With DFT (r2SCAN), we obtain for the gold indium antimonide Au2InSb in P-6m2 a nearest neighbours (Au–Au) of 2.77 Å, a nearest neighbours (Au–In) of 2.87 Å and a nearest neighbours (Au–Sb) of 2.88 Å. Calculations on Sc3Pd2Zn7 intermetallic in R-3m with DFT (r2SCAN) yield a nearest neighbours (Zn–Zn) of 2.54 Å, a nearest neighbours (Pd–Zn) of 2.59 Å, a nearest neighbours (Sc–Pd) of 2.98 Å and a nearest neighbours (Sc–Zn) of 3.01 Å. Calculations on Ta4CuGe in I422 with DFT (r2SCAN) yield a nearest neighbours (Cu–Ge) of 2.51 Å and a nearest neighbours (Ta–Ge) of 2.67 Å. Calculations on C18H10F12I2N2 in P-1 with r2SCAN+rVV10 yield a nearest neighbours (C–H) of 1.08 Å, a nearest neighbours (C–N) of 1.33 Å, a nearest neighbours (C–F) of 1.34 Å, a nearest neighbours (C–C) of 1.35 Å and a nearest neighbours (C–I) of 2.19 Å. With r2SCAN+rVV10, we obtain for Bi2La4AsTe in P2/m a nearest neighbours (La–As) of 3.14 Å, a nearest neighbours (La–Bi) of 3.22 Å and a nearest neighbours (La–Te) of 3.25 Å. Calculations on the lanthanum rhodium gallium phosphide LaRh2GaP in P4/nmm with DFT (r2SCAN) yield a nearest neighbours (Rh–P) of 2.33 Å, a nearest neighbours (Rh–Ga) of 2.57 Å and a nearest neighbours (La–Rh) of 3.10 Å. With DFT (r2SCAN), we obtain for RbIn4 intermetallic in I4/mmm a nearest neighbours (In–In) of 2.90 Å and a nearest neighbours (Rb–In) of 3.78 Å. Calculations on the strontium rhodium zinc silicide SrRhZnSi2 in I-4m2 with DFT (r2SCAN) yield a nearest neighbours (Rh–Si) of 2.47 Å, a nearest neighbours (Zn–Si) of 2.47 Å and a nearest neighbours (Sr–Si) of 3.22 Å. With DFT (r2SCAN), we obtain for Co2Sb3Te in Pm a nearest neighbours (Co–Sb) of 2.52 Å and a nearest neighbours (Co–Te) of 2.52 Å. With DFT (r2SCAN), we obtain for PdGa4Al intermetallic in I4/mcm a nearest neighbours (Pd–Al) of 2.48 Å and a nearest neighbours (Ga–Ga) of 2.63 Å. With DFT (r2SCAN), we obtain for CaTlO2Br in P21/m a nearest neighbours (Tl–O) of 2.06 Å, a nearest neighbours (Ca–O) of 2.29 Å and a nearest neighbours (Tl–Br) of 2.84 Å. Calculations on the rubidium lithium neptunium oxide RbLiNpO3 in Cmcm with r2SCAN+U yield a nearest neighbours (Li–O) of 1.90 Å, a nearest neighbours (Np–O) of 2.26 Å and a nearest neighbours (Rb–O) of 3.03 Å. With r2SCAN+rVV10, we obtain for C2H6KNO4S2 in P21/c a nearest neighbours (C–H) of 1.09 Å, a nearest neighbours (O–S) of 1.46 Å, a nearest neighbours (N–S) of 1.58 Å and a nearest neighbours (K–O) of 2.72 Å. With DFT (r2SCAN), we obtain for Zn4B6O12Se in I-43m a nearest neighbours (B–O) of 1.48 Å, a nearest neighbours (Zn–O) of 1.96 Å and a nearest neighbours (Zn–Se) of 2.36 Å. With DFT (r2SCAN), we obtain for NbMn4Zn intermetallic in F-43m a nearest neighbours (Mn–Mn) of 2.40 Å, a nearest neighbours (Mn–Zn) of 2.85 Å and a nearest neighbours (Nb–Mn) of 2.85 Å. With DFT (r2SCAN), we obtain for Co3Ni12Rh intermetallic in P4/mmm a nearest neighbours (Co–Ni) of 2.45 Å, a nearest neighbours (Ni–Ni) of 2.45 Å and a nearest neighbours (Ni–Rh) of 2.51 Å.